First-principles data

wurtzite CdTe (P63mc), tellurium-on-cadmium antisite defect
functional: r2SCAN+rVV10 with HSE06 band edges
emission width at 300 K (electron capture at charge +1): 0.36 eV

wurtzite AlN, vacancy-mediated hafnium diffusion on the aluminum sublattice, q = -2
functional: hybrid DFT (HSE06)
remark: this method missed its lab check
migration barrier (in all three dimensions): 2.93 eV

monoclinic MnZr2Se4 (C2/m), (100)-oriented surface, top layer a half-occupied layer of Mn, then 2 Se
functional: DFT (r2SCAN)
work function: 3.31 eV

monoclinic BaZrSi2O7 (P21/c), (010)-oriented surface, top layer Zr, then Ba
functional: DFT (r2SCAN)
surface energy: 1.34 J/m2

cubic Pd2AuBi (Fm-3m), (100)-oriented surface, top layer a half-occupied layer of Pd, then AuBi
functional: DFT (r2SCAN)
tensile surface stress averaged over directions: 1.1 N/m

monoclinic YScO2Se (P21/m), selenium-site vacancy
functional: r2SCAN with HSE06 band edges
remark: further charges may be stable
unpaired electrons (charge +2): 0.00
unpaired electrons (charge +1): 1
unpaired electrons (charge 0): 0.00

MoSi2-type FeAl2 (I4/mmm), (001) surface, ending in Al over Fe
functional: DFT (r2SCAN)
tensile surface stress averaged over directions: 3.0 N/m

CoSn1.5Zr0.5 (I4/mcm), random alloy
functional: DFT (r2SCAN)
mean sizes of spin moments in atomic spheres (Co): 0.73 μB